{"compound": "clean (110) surface of GaP", "system": "etch step HF(g) → F (on 1 Ga) + H (on 1 P) (HF splitting its H-F bond, starting over Ga and P), surface unit cell of 1.25 nm²", "method": "r2SCAN+rVV10", "Bader charge of the reacting Ga atom at the transition state [e]": 1.09, "Bader charge of the reacting P atom at the transition state [e]": -0.81, "Bader charge of the reacting F atom at the transition state [e]": -0.73, "Bader charge of the reacting H atom at the transition state [e]": 0.39}
{"compound": "fluorinated monoclinic ZrO2(-111), with 18.0 F per nm²", "system": "reaction Zr* + F* + Sn(acac)2(g) → Zr(acac)* + SnF(acac)(g) at a top Zr atom (originally bonded to 6 F; already out on the surface, 6.4 Å from its lattice site), in a rebuilt form of the surface, 1.33 nm² cell", "method": "rev-vdW-DF2//r2SCAN+rVV10", "remark": "not checked against measurements; includes a rearrangement of the surface; the surface has many rebuilt forms, and lower ones may exist; the surface is metastable, as it has a lower form", "ΔE_rxn for the ligand-uptake step [eV]": -1.00}
{"compound": "amorphous ternary oxide containing gallium and zinc in a mole ratio of 1 to 2", "system": "O atom (bonded to 2 Ga and 1 Zn; 2.77 Å from the defect) at an O vacancy holding one H (charge +1; as H on metal; the missing O was bonded to 3 Ga; nearest metals Ga at 1.8 Å, Ga at 1.9 Å, Ga at 2.5 Å, Zn at 3.4 Å and Zn at 3.6 Å)", "method": "r2SCAN", "remark": "not checked against measurements; a learned potential made the glass; includes a lasting rearrangement of the glass; without the cell's charged background, about 0.2 eV higher per unit of positive charge; with the core hole its sign may differ", "ΔEB(O 1s, initial state) with respect to the pristine-film O average [eV]": 0.32, "defect-induced initial-state shift in the O 1s binding energy of the same atom [eV]": 0.34}
{"compound": "Ge(111), with one H on each top Ge atom", "system": "etch step F2(g) → F (on a further Ge) + F (on the site's neighbour Ge and the site's own Ge), with the surface's Ge-Ge (the named bond) parted (the first reaction of F2 near the Ge-Ge back bond of (*Ge)2GeF2; once the site has reacted with 1 HF), 1.25 nm² cell", "method": "rev-vdW-DF2//r2SCAN+rVV10", "remark": "not checked against measurements", "energy change on adsorption of the intact reactant (negative if bound) [eV]": -0.14, "ΔE (separated reactants → product) [eV]": -4.43}
{"compound": "4H-SiC", "space_group": "P63mc", "system": "C on Si's site next to Ga on Si's site, 4H polytype, charge 0, spin 1/2, on the hexagonal site of Si and the quasi-cubic site of Si, about Cs symmetry, nucleus: C with 3 Si at 1.85 to 1.88 Å and 1 Ga at 1.98 Å, 3.28 Å from the atom with the most spin, mean of 2 alike", "method": "PBEsol on HSE06 geometries", "A_iso(¹³C) [MHz]": 3.80, "dipolar ¹³C hyperfine coupling constant T (A∥ = a_iso + 2T) [MHz]": 6.15, "spin density integrated over the atom's Voronoi cell [electrons]": 0.058}
{"compound": "α-cristobalite SiO2(101) with 4.9 single silanols per nm²", "system": "band of the torsion of OH bonded to Si (one mode per cell) at the reacting site before the step O-Hf(C5H5)2Cl* + H2O → O-Hf(C5H5)2(OH)* + HCl (earlier: HfCp2Cl2 binds at O-H and loses Cl as HCl), 1.6 nm² cell", "method": "PBEsol", "remark": "not checked against measurements; less sure, as it couples to atoms that were held; rough, from few k-points", "IR band intensity per simulation cell (sum over both field directions parallel to the surface) [km/mol]": 91}
{"compound": "P on Si's site near the interface of SiO2 on Si(001) (model 3)", "system": "0.3 Å deep in Si, measured from interface 1", "method": "TASK", "remark": "one site in one model; the same calculation in HSE06 missed its lab check", "trap energy ET − EV for the +1/0 transition, referenced to the Si valence band [eV]": 0.52}
{"compound": "TiN(111) slab capped by a complete layer of NH in place of the next N plane", "system": "N atom (in C8H24N4Ta; bonded to 2 C and Ta; accepting an H bond from N; one of 4 alike) of the adsorbed product of the step N-H* + Ta(NMe2)5 → N-Ta(NMe2)4* + HNMe2, at a coverage of 1.08/nm²", "method": "RPBE ΔSCF on r2SCAN+rVV10 geometries", "remark": "its lab check passed, but had no case like this; an idealized termination; the product may have lower forms; the hole is probably overscreened in this small cell", "N 1s core-level binding energy relative to EF (calibrated against one experimental peak) [eV]": 398.31, "binding energy offset of the nitrogen 1s photoemission peak from the substrate's own peak [eV]": 1.09}
{"compound": "ordered In0.25Al0.75P", "space_group": "#215", "system": "Cu atom occupying an Al lattice site, ordered structure, atoms exchanged with the bulk elements", "method": "r2SCAN with HSE06 band edges + a polaron self-interaction correction", "remark": "not checked against measurements", "defect formation enthalpy with the Fermi energy at midgap [eV]": 2.54, "most stable charge state with the Fermi level at midgap [e]": -1}
{"compound": "Si2CN4", "space_group": "Aea2", "system": "Bi on C's site", "method": "r2SCAN", "shortest Bi–N bond length, q = -3 [angstrom]": 2.07, "off-center distance of the Bi dopant, charge state -3 [angstrom]": 1.02}
{"compound": "Ir placed in a single Ti vacancy 1.3 Å below the γ-TiAl(110) surface with Al termination", "system": "indices in the basis of the four-atom cell's lattice vectors", "method": "rev-vdW-DF2", "remark": "this method missed its lab check on pure metals", "E_sub (Ir replacing Ti, solid Ir and Ti as references) [eV]": -1.00, "segregation energy E_seg with respect to the same type of site at a depth of 4.2 Å (negative if this site is favoured) [eV]": -0.52}
{"compound": "B1-phase GaN with Ca occupying 8.33% and Sn occupying 8.33% of cation sites", "system": "fully relaxed Ga40Ca4Sn4N48 supercell, one special quasi-random structure", "method": "HSE06 on r2SCAN+rVV10 geometries", "remark": "not checked against measurements", "ΔE_VBM with respect to the wurtzite phase (aligned at anion sites) [eV]": 0.03, "conduction band minimum relative to that of the wurtzite phase, anion-aligned [eV]": 0.07}
{"compound": "P adatoms on Al/Cu-terminated η2-CuAl(001), axes b < c < a", "system": "1.23 nm² surface supercell", "method": "optB88-vdW//rev-vdW-DF2", "remark": "not checked against measurements; the surface itself rearranges; may be far too high, as forms that rebuild the surface were set aside", "ΔEf per adsorbate at 10.6 nm^-2 vs. PH3(g) and H2(g), mean [eV]": -0.58, "ΔEf per adsorbate at 13.0 nm^-2 vs. PH3(g) and H2(g), mean [eV]": -0.45}
{"compound": "InP", "space_group": "#186", "system": "wurtzite, uniaxial tension along [0001], all other stress components relaxed", "method": "RPBE", "tensile Cauchy stress σ at a strain of 15% [GPa]": 9.28, "tensile Cauchy stress σ at a strain of 16.2% [GPa]": 9.10, "tensile Cauchy stress σ at a strain of 17.5% [GPa]": 8.73}
{"compound": "a Ga vacancy with added H near the interface of Si3N4 on the polar faces of Al0.25Ga0.75N", "system": "3.2 Å into the Al0.25Ga0.75N from interface 1, the metal face, (0001), of Al0.25Ga0.75N against Si3N4", "method": "r2SCAN", "remark": "one site in one model; a metastable level in HSE06; the defect moves or rebonds away from this site; includes a wider rearrangement of the stack; a broken-symmetry spin state; the same calculation in HSE06 missed its lab check", "energy of the +2/+1 transition level relative to the valence-band edge of Al0.25Ga0.75N [eV]": 1.19}
{"compound": "gas-phase ion-pair formation e⁻ + TePh2 → TePh⁻ + Ph⁺ + e⁻", "method": "ωB97M-V//ωB97X-D3(BJ)", "remark": "not checked against measurements", "minimum energy thermochemically required for the reaction at 0 K [eV]": 8.70}
{"compound": "breakdown of CH2C(C)C(C)CH2 already adsorbed on Al/Ru-terminated RuAl(110) into CH2C(C)CC* and CH2*", "method": "optB88-vdW//rev-vdW-DF2", "remark": "not checked against measurements", "surface reaction energy ΔE, each adsorbate in its own cell [eV]": 0.50}
{"compound": "SiO2 on Si0.75Ge0.25(110) with the in-plane lattice parameter of the Si0.75Ge0.25 fixed to that of Si", "system": "Si dangling bond (backed by three Si, a centre of the Pb family) with B in place of the Si near the interface, 0.8 angstroms inside the Si0.75Ge0.25 from interface 2", "method": "HSE06", "remark": "one site in one model; shallow levels aren't counted", "q (E_VBM ≤ EF ≤ E_CBM, Si0.75Ge0.25) [e]": 0.00}
{"compound": "amorphous ternary oxide containing indium and gallium in a mole ratio of 1 to 2", "system": "O atom (bonded to 2 In and 1 Ga; 3.34 Å from the defect) at an O vacancy (charge +2; the missing O was bonded to 3 Ga; nearest metals Ga at 1.9 Å, Ga at 2.2 Å, Ga at 2.6 Å, In at 2.8 Å and Ga at 3.1 Å)", "method": "r2SCAN", "remark": "not checked against measurements; a learned potential made the glass; includes a lasting rearrangement of the glass; without the cell's charged background, about 0.2 eV higher per unit of positive charge; with the core hole its sign may differ", "ΔEB(O 1s, initial state) with respect to the pristine-film O average [eV]": -0.09, "defect-induced initial-state shift in the O 1s binding energy of the same atom [eV]": -0.32}
{"compound": "the reaction Ru(PhEt)(chd)* → Ru(cyclo[C(CH2CH2)CHCHCHCHCH])(chd)* + H* on Ru(10-15) precovered with 5.9 NH per nm²", "system": "1.69 nm² cell, PhEt: ethylbenzene, chd: 1,3-cyclohexadiene", "method": "harmonic transition-state theory on rev-vdW-DF2", "remark": "this method missed its lab check on clean surfaces' barriers; the layer rearranges into a higher form than its reference, and a lower one may exist; the search may have missed a lower arrangement of the layer; may be too fast, as any rise to the separated fragments isn't counted", "log10 of the probability of reaction per impinging gas molecule at 300 °C, provided the layer does not block it": 0.0}
{"compound": "CoSi2", "system": "open step along [11-2] on the (111) surface, fluorite structure, unreconstructed, terrace ending in a whole Si-Co-Si layer, one layer high, from the vicinal (597) surface with terraces 13.2 Å wide, second lowest-energy edge termination in PBEsol at midway chemical potentials, whose least coordinated atom is Si with 5 neighbours, stoichiometric, for the Si atom with 5 neighbours within 2.76 Å", "method": "PBEsol", "outward displacement from the bulk position normal to the vicinal surface [angstrom]": -0.09, "average change from bulk in the lengths of bonds to neighboring atoms [%]": -2.0}
{"compound": "polar o-Hf0.5Zr0.5O2 with 6.25% of the cations replaced by Tb and 1.56% of the O sites left vacant as compensation", "system": "σ = 0, one Hf15Zr15Tb2O63 SQS supercell, coherent polarization reversal with polar/spacer layer exchange", "method": "r2SCAN+rVV10", "remark": "not checked against measurements", "polarization switching barrier [meV per formula unit]": 48.5, "relative energy of the reversed state (initial state = 0, dopants not redistributed) [meV per formula unit]": 17.9, "half of the polarisation reversal 2P_s along the c-axis [μC cm⁻²]": 48.6}
{"compound": "gas-phase dissociative ionization e⁻ + InCl2(hfac) → InCl(hfac)⁺ + Cl + 2 e⁻", "system": "hfac: hexafluoroacetylacetonato", "method": "PBE0-D3(BJ)//ωB97X-D3(BJ)", "remark": "not checked against measurements", "minimum energy thermochemically required for the reaction at 0 K [eV]": 11.50}
{"compound": "the reaction Ir(C2H4)2(acac)* → Ir(CH3C(O)CC(CH3)O)(C2H4)2* + H* on Ir(211) precovered with 6.6 CH3 per nm²", "system": "1.82 nm² cell, acac: acetylacetonate", "method": "harmonic transition-state theory on optB88-vdW//rev-vdW-DF2", "remark": "the same calculation in rev-vdW-DF2 missed its lab check on clean surfaces' barriers; the barrier may be far too high, as the path may not begin at the reactant's lowest pose; DFT didn't follow the whole path; may be too fast, as any rise to the separated fragments isn't counted", "decadic logarithm of the forward rate coefficient in s⁻¹ at 200 °C": -5.0, "decadic logarithm of the forward rate coefficient in s⁻¹ at 300 °C": -2.0, "decadic logarithm of the forward rate coefficient in s⁻¹ at 400 °C": 0.1, "log10 of the probability of reaction per impinging gas molecule at 300 °C, provided the layer does not block it": -12.0}
{"compound": "amorphous ternary oxide containing gallium and zinc in a mole ratio of 1 to 1", "system": "O atom (bonded to 2 Ga and 1 Zn; 2.89 Å from the defect) at an O vacancy holding two H (charge +2; as one H on metal and a hydroxyl; the missing O was bonded to 2 Ga and 1 Zn; nearest metals Zn at 1.7 Å, Ga at 1.8 Å, Ga at 3.0 Å, Ga at 3.1 Å and Ga at 3.6 Å)", "method": "r2SCAN", "remark": "such values missed their lab check; a learned potential made the glass; includes a lasting rearrangement of the glass", "electric quadrupole coupling constant C_Q of the O-17 nucleus [MHz]": 5.65, "asymmetry ηQ of the quadrupole coupling tensor": 0.32}
{"compound": "hydroxylated α-Al2O3(0001), with 15.3 bridging OH per nm²", "system": "reaction O-H* + O-Al(acac)2* → (O)2Al(acac)* + Hacac (later ligand exchange; following O-H* + Al(acac)3 → O-Al(acac)2* + Hacac; the grafted Al is bonded to one O and two OH of the surface), 1.37 nm² cell", "method": "r2SCAN+rVV10", "remark": "charges from the smooth valence density", "Bader charge on the reacting H atom in the transition state [e]": 0.69, "Bader charge on the reacting Al atom in the transition state [e]": 2.53}
{"compound": "diamond cubic Si", "space_group": "#227", "system": "substitutional Zn next to substitutional S, global-minimum configuration found for each charge state", "method": "HSE06", "CTL (+1/0) referenced to the valence band edge, cell volume changed hydrostatically by -1.5% [eV]": 0.026, "CTL (+1/0) referenced to the valence band edge, cell volume changed hydrostatically by +1.5% [eV]": 0.046, "charge transition level ε(+1/0) relative to the VBM at -2% biaxial strain in the (001) plane, most favorable defect orientation [eV]": 0.020, "thermodynamic transition level (+1/0) relative to the valence band maximum, uniaxial stress along [110] giving -1% strain, energetically preferred orientation [eV]": 0.018, "thermodynamic transition level (+1/0) relative to the valence band maximum, uniaxial stress along [110] giving +1% strain, energetically preferred orientation [eV]": 0.028}
{"compound": "metathesis reaction WBr5 + GeH4 → WHBr4 + GeH3Br in the gas phase", "method": "PW6B95-D3(BJ)//ωB97X-D3(BJ)", "remark": "not checked against measurements; strong spin-orbit coupling is left out", "activation enthalpy ΔH‡ at 298 K for the doublet pathway from isolated reactants [kJ/mol]": 54.7}
{"compound": "α-BeO", "system": "B atom occupying a Be lattice site, charge -3, C1 symmetry, atom: the defect's B, with 1 O and 4 Be as neighbours", "method": "r2SCAN", "highest local vibrational mode (LVM) frequency with only this atom allowed to move [1/cm]": 1098, "single-atom vibrational frequency along the axis of intermediate stiffness with all other atoms frozen [1/cm]": 685, "Einstein wavenumber along the softest principal axis (all other atoms fixed) [1/cm]": 525}
{"compound": "anatase polymorph of TiO2 with substitution of 1 Ti by Nd and 1 O by F in every 16 formula units", "system": "most favorable arrangement found, P1 symmetry, no external stress, a ≤ b in the ideal anatase frame", "method": "PBEsol", "remark": "not checked against measurements", "cell length a [angstrom]": 3.774, "b-axis length [angstrom]": 3.796, "c [angstrom]": 9.891, "volume per formula unit [Å3]": 35.43, "largest cell-angle deviation Δθ_max from 90° [degrees]": 0.3}
{"compound": "monoclinic HfO2", "system": "Ta atom occupying a Hf lattice site next to a Ba atom occupying a Hf lattice site, charge -2, spin 1/2, about C1 symmetry, nucleus: Hf with 7 O at 2.04 to 2.23 Å, 3.38 Å from the atom with the most spin", "method": "HSE06", "remark": "hardly checked against measurements for such a metal; the isotropic part lacks core polarization", "¹⁷⁷Hf principal hyperfine coupling constant (smallest in magnitude) [MHz]": 19.5, "principal component of A(¹⁷⁷Hf) with the second-largest magnitude [MHz]": 20.3, "principal component of A(¹⁷⁷Hf) with the largest absolute value [MHz]": 20.9}
{"compound": "a-In–Ga–Zn–O with cation ratio In:Ga:Zn = 1:3:6", "system": "Zn atom (bonded to 4 O; 2.65 Å from the defect) at interstitial H (charge +1; as a hydroxyl; nearest metals Zn at 2.3 Å, Zn at 2.4 Å, Ga at 2.5 Å, Zn at 2.6 Å and Ga at 2.7 Å)", "method": "r2SCAN", "remark": "not checked against measurements; a learned potential made the glass; without the cell's charged background, about 0.2 eV higher per unit of positive charge; with the core hole its sign may differ", "ΔEB(Zn 1s, initial state) with respect to the pristine-film Zn average [eV]": -0.17, "defect-induced initial-state shift in the Zn 1s binding energy of the same atom [eV]": 0.12}